DFT results

At the r2SCAN+U level, monoclinic Fe2VO5 in C2/c shows an E_form of -1.94 eV atom⁻¹. According to r²SCAN, orthorhombic Sr2FeTi2N5 in Immm has a net magnetization of 0.00 μ_B/atom.